Simulation summary

TiCuAg3Al (Amm2) was studied in OFR2 (remark: doubtful: it includes the strain energy of another functional's geometry), where its mixing energy relative to TiCu4Al and TiAg4Al in the Cmmm structure equals 39.66 meV atom⁻¹.